Computed values

At the r2SCAN+rVV10 level, Al2CaSr2Sb4 in C2/m shows an electrons per atom (filled shells, Al 3p) of 2.0, an electrons per atom (filled shells, Sb 5s) of 1.6, a band centre from the Fermi level (filled shells, Sb 5s) of -9.32 eV, an electrons per atom (filled shells, Sb 5p) of 4.3 and a band centre from the Fermi level (filled shells, Sb 5p) of -2.54 eV.

At the r2SCAN+rVV10 level, osmium tetraoxide in C2/c shows an electrons per atom (filled shells, Os 5d) of 4.6, a band centre from the valence band top (filled shells, Os 5d) of -4.78 eV, an electrons per atom (filled shells, O 2p) of 4.5 and a band centre from the valence band top (filled shells, O 2p) of -1.84 eV.

At the r2SCAN level, Mg14SiBi in Amm2 shows an electrons per atom (filled shells, Si 3p) of 3.7, a band centre from the Fermi level (filled shells, Si 3p) of -2.80 eV, an electrons per atom (filled shells, Bi 6s) of 1.9, a band centre from the Fermi level (filled shells, Bi 6s) of -11.48 eV, an electrons per atom (filled shells, Bi 6p) of 4.3 and a band centre from the Fermi level (filled shells, Bi 6p) of -3.53 eV.

According to r2SCAN, PtNiHf4 in I422 has an electrons per atom (filled shells, Hf 5d) of 3.1, a band centre from the Fermi level (filled shells, Hf 5d) of -1.76 eV, an electrons per atom (filled shells, Ni 3d) of 8.8, a band centre from the Fermi level (filled shells, Ni 3d) of -2.24 eV, an electrons per atom (filled shells, Pt 5d) of 8.8 and a band centre from the Fermi level (filled shells, Pt 5d) of -4.66 eV.